First-principles data

Crystal  Space group  Case  Theory  Remark  Activation energy for W-vacancy-mediated diffusion at equilibrium under W-rich conditions, referenced to the most stable site [eV]  Equilibrium activation energy Q for diffusion via W vacancies in the C-rich limit, measured from its lowest-energy site [eV]
C1 W1  #187  dissolved Pd, rich limits set by the pure elements or spontaneous vacancies, ignoring other compounds  RPBE on r2SCAN geometries  the same calculation in r2SCAN missed its lab check  8.99  8.58